half-Heusler TiRuSb (space group F-43m) by MACE-MPA-0 (machine-learned potential) → formation energy -0.51 eV/atom